BEEF-vdW run on Hf₂OZr₂ (P4/mmm) (remark: without LO-TO splitting) finished: top zone-centre optical mode = 438 cm⁻¹